{"compound": "rhombohedral InSe (indium monoselenide)", "space_group": "R3m, No. 160", "method": "PBEsol+D3(BJ)", "calculated E_g^dir [eV]": 0.240, "experimental value": "smallest direct gap 1.35 eV (rhombohedral)"}
{"compound": "rhombohedral GdEuO2", "space_group": "R3m, No. 160", "method": "MACE-MPA-0 (machine-learned potential)", "G_VRH [GPa]": 33.96, "isotropic Young's modulus in the Voigt–Reuss–Hill (VRH) scheme [GPa]": 88.49, "elastic tensor component C11 [GPa]": 118.0, "elastic tensor component C12 [GPa]": 52.96, "elastic tensor component C13 [GPa]": 49.28, "elastic tensor component C33 [GPa]": 135.0}